Simulation summary

1. Ag4SeTe in Pc, neutral antisite Se on the Te sublattice, calculated in a cell of 24 atoms: HSE06@PBE calculated gap between the highest occupied and lowest unoccupied levels 0.123 eV
2. Ga3Al3PSb5 in P3m1: PBE+D4 (remark: doubtful: the cell isn't fully relaxed) calculated gap between the highest occupied and lowest unoccupied levels 0.053 eV
3. MgCd2Zn3O6 in P3m1, In substituting for Cd (site 2 of 2), 1 in 6: PW91 calculated gap between the highest occupied and lowest unoccupied levels 0.000 eV
4. Au2P3 in C2/m, C on the P site (3-fold site), 1 out of 18: r²SCAN calculated gap between the highest occupied and lowest unoccupied levels 0.000 eV
5. Hf2Sn2S3Se5 in Pm: HSE calculated gap between the highest occupied and lowest unoccupied levels 0.046 eV
6. Ge3As4 in I-43d, Ce on the Ge site, 1 out of 12: GGA-PBEsol calculated gap between the highest occupied and lowest unoccupied levels 0.000 eV
7. Ga6PAs2Sb3 in Pm: PBE+D3 calculated gap between the highest occupied and lowest unoccupied levels 0.022 eV
8. InTe (indium(II) telluride) in P-6m2, neutral missing Te atom (site 2 of 2), calculated in a cell of 32 atoms: PBE+D3(BJ) calculated gap between the highest occupied and lowest unoccupied levels 0.000 eV
9. InGa3Se2S2 in P3m1, neutral missing Ga atom (next to 1 Ga and 3 Se), calculated in a cell of 32 atoms: PBE+D4 (remark: doubtful: the moment doesn't fit the electron count, so bands are partly filled on this k-mesh) calculated gap between the highest occupied and lowest unoccupied levels 0.000 eV
10. Al5P2As3 in Imm2, neutral missing As atom (site 2 of 2), calculated in a cell of 30 atoms: PBE0 calculated gap between the highest occupied and lowest unoccupied levels 1.154 eV, largest atomic spin magnetic moment 0.050 Bohr magnetons
11. Ga3AlAs3Sb in Pm, neutral Sb-on-Ga antisite (next to 4 As), 32-atom cell: r²SCAN calculated gap between the highest occupied and lowest unoccupied levels 0.016 eV
12. cubic strontium disilicide, Al on the Si site, 1 out of 16: PBE+D3(BJ) calculated gap between the highest occupied and lowest unoccupied levels 0.000 eV
13. Mo4S7Te in Pm, Fe substituting for Mo (site 1 of 4), 25% Fe: PBEsol+U (remark: doubtful: the moment doesn't fit the electron count, so bands are partly filled on this k-mesh) calculated gap between the highest occupied and lowest unoccupied levels 0.000 eV
14. TlGaSSe in P-6m2, As on the S site, 1 out of 8: RPBE calculated gap between the highest occupied and lowest unoccupied levels 0.000 eV
15. SnSi2O6 in C2, vanadium on the Sn site, 1 out of 4: HSE03 calculated gap between the highest occupied and lowest unoccupied levels 2.623 eV, total magnetic moment per cell 1 Bohr magnetons, largest atomic spin magnetic moment 0.736 Bohr magnetons
16. CuAlTe2 in P3m1: GGA-PBEsol calculated gap between the highest occupied and lowest unoccupied levels 0.000 eV
17. Al3InSb2As2 in Pmm2, neutral missing In atom, calculated in a cell of 32 atoms: GGA-PBEsol calculated gap between the highest occupied and lowest unoccupied levels 0.000 eV
18. Sn3N4 in P31c, C substituting for N (site 4 of 4), 1 in 16: GGA-PBE calculated gap between the highest occupied and lowest unoccupied levels 0.172 eV
19. delafossite CuScO2 in R-3m, neutral Cu vacancy, 28-atom cell: GGA-PBEsol calculated gap between the highest occupied and lowest unoccupied levels 0.000 eV
20. Ca2AuN in P21/m, neutral O interstitial, 32-atom cell: GGA-PBE calculated gap between the highest occupied and lowest unoccupied levels 0.000 eV
21. TaMo3S5Se3 in P3m1: HSE calculated gap between the highest occupied and lowest unoccupied levels 0.000 eV
22. 21R-carborundum, B on the C site (site 5 of 7), 14.3% B-doped: LDA calculated gap between the highest occupied and lowest unoccupied levels 0.000 eV
23. NiCu2 in Fm-3m: r²SCAN calculated gap between the highest occupied and lowest unoccupied levels 0.000 eV
24. Pb3S2Se in P-3m1, neutral missing Se atom, calculated in a cell of 36 atoms: GGA-PBEsol calculated gap between the highest occupied and lowest unoccupied levels 0.196 eV